PBEsol+D3 gives Li$_2$BaSiSe$_4$ (space group I$\bar{4}$2m) an atomic volume of 23.9 Å3/atom.
r2SCAN meta-GGA predicts that Mo2Cr2C3 (space group C2/m) (-0.75% uniaxial strain along [010]) has an atomic volume of 10.5 Å3/atom.